compound  symmetry  method  directional harmonic mean hole mass ⟨1/mh*⟩⁻¹ [mₑ]
trigonal GaInN2  P3m1, No. 156  DFT-PBEsol  0.143